First-principles data

| Formula | Symmetry | Method | E_exf (unrelaxed layer) [meV Å⁻²] | Bulk interlayer spacing [angstrom] | Minimum interlayer atom–atom distance [angstrom] |
|---|---|---|---|---|---|
| C12H9EuN2O8 | #9 | r2SCAN+rVV10 | 45.6 | 8.80 | 1.74 |
| C28H28Br2Cd2N4O10 | P-1 | r2SCAN+rVV10 | 22.9 | 6.55 | 1.72 |
| C7H14Ag2N4S2 | #2 | r2SCAN+rVV10 | 25.9 | 6.23 | 2.14 |
| Be2(BO3)(OH)·H2O | #1 | r2SCAN+rVV10 | 185.5 | 5.24 | 1.57 |
| C8H16B2CaN4 | #68 | r2SCAN+rVV10 | 26.7 | 5.14 | 2.23 |
| C8H8Ag2N6O11Zn | P-1 | r2SCAN+rVV10 | 62.2 | 6.11 | 1.60 |
| C5H4N2O5Pb | #14 | r2SCAN+rVV10 | 40.1 | 3.15 | 1.64 |
| C20H34N4O18U2 | #2 | r2SCAN+rVV10 | 21.2 | 6.20 | 2.20 |
| Cl6 Cu2 Rh1 | #2 | r2SCAN+rVV10 | 19.0 | 5.70 | 3.48 |
| Bi1 S3 Sb1 | #62 | r2SCAN+rVV10 | 33.6 | 5.66 | 3.39 |